DFT results

F₅H₆N₂Sb (space group Pnma, orthorhombic) by r2SCAN+rVV10 → formation energy -1.38 eV per atom
Ba₃O₉Te₂ (space group R3̄c, rhombohedral) by r²SCAN → formation energy -2.15 eV per atom